First-principles data

formula  space group  functional  phonon-limited resistivity at room temperature along the most conductive direction (r2SCAN) [μΩ-cm]  r2SCAN electrical resistivity anisotropy ratio (max/min)  Ziman resistivity ρ$_{e}$-ph at T = 77 K (r²SCAN) [μΩ-cm]  r2SCAN relative temperature coefficient of the electron-phonon resistivity, d(ln ρ)/dT, at room temperature [% per K]  electron transport lifetime τ$_{tr}$ at room temperature (Drude model, r2SCAN) [fs]  r2SCAN plasma frequency [eV]
Li$_{2}$PtGa  F-43m  r²SCAN  8.68  1.00  1.49  0.370  9.9  7.56
antiperovskite Ti$_{3}$InC  Pm-3m  r²SCAN  43.12  1.00  5.21  0.389  13.7  2.88
Ti$_{2}$SnC MAX phase  -  r²SCAN  11.19  2.49  1.40  0.419  16.3  4.63
Zr$_{2}$Si  I4/mcm  r²SCAN  12.04  2.61  2.44  0.380  19.1  3.54